reaction H2O* + O* → 2 OH* on Al-terminated D023-ZrAl3(110) | RPBE//rev-vdW-DF2 (remark: the barrier may be too low, as DFT didn't follow the whole path) | activation energy Ea (reference: reactants adsorbed separately): 0.28 eV
reaction Rh(C2H4)2(Cp)* + H* → Rh(C2H4)2* + CpH* on Rh(111) precovered with 12.7 H per nm², 1.57 nm² cell | r2SCAN+rVV10//rev-vdW-DF2 (remark: the same calculation in rev-vdW-DF2 missed its lab check on clean surfaces' barriers; the barrier may be too high, as the path starts above the reactants' lowest state; the energy of spin polarization is rev-vdW-DF2's; only an estimate, as no saddle converged; the slab's lower magnetic state isn't used) | activation energy Ea (reference: reactants adsorbed separately): 2.23 eV
surface reaction between adsorbed Ir(acac)3 and O yielding Ir(acac)2* and CH3C(O)2CHC(CH3)O* at Ir(100), acac: acetylacetonate | RPBE//rev-vdW-DF2 (remark: the saddle is only one stage's, and another may be higher; DFT didn't follow the whole path) | activation energy Ea (reference: reactants adsorbed separately): 1.76 eV